Simulation summary

Within r2SCAN+rVV10, a rearranged, initially bare monoclinic ZrO$_{2}$(001) surface at an adsorbed HCl coverage of 8.4 nm⁻² (A = 1.07 nm² per surface cell) (remark: a rebuilt layer, which a real surface needn't reach; from a provisional projection) is found to have an ICOHP(Cl-Zr), mean for added Cl bonded to 1 Zr of -4.36 eV and an ICOBI bond index of the Cl–Zr bonds, averaged over added Cl with Zr coordination number 1 of 0.78.